LiAgAl2Te4 [#82] / HSEsol / min. optical phonon freq. at Γ (imag. as negative): 41.49 cm-1
barium aluminum tantalate [#123] / PBEsol / min. optical phonon freq. at Γ (imag. as negative): 103.6 cm-1 / orientationally averaged electronic relative permittivity εr,∞: 4.958 / direction-averaged n(0): 2.227
TaTiGe2 [#10] / HSE06 / min. optical phonon freq. at Γ (imag. as negative): 27.42 cm-1
Ta2AgF12 [P-1] / r2SCAN+D3(BJ) / min. optical phonon freq. at Γ (imag. as negative): 47.47 cm-1
TaW2Ti [#6] / EAM (force field) / min. optical phonon freq. at Γ (imag. as negative): 93.11 cm-1
ordered Zr0.5Ti0.5O2 [#119] / r2SCAN / min. optical phonon freq. at Γ (imag. as negative): -153.6 cm-1 / orientationally averaged electronic relative permittivity εr,∞: 5.080 / direction-averaged n(0): 2.254 / refractive index difference ne − no: -0.129 [measured: Zr0.5Ti0.5O2 (Pbcn): refractive index = 2.2 (film, at 500 nm)]
SrIrZn2 [R3m], -4.5% biaxial strain in the (0001) plane / PBEsol / min. optical phonon freq. at Γ (imag. as negative): 28.65 cm-1
BAl2P3 [#71] / PBEsol (remark: doubtful: it relaxed to a cell whose proportions differ from the given one's by over 8%) / min. optical phonon freq. at Γ (imag. as negative): -458.2 cm-1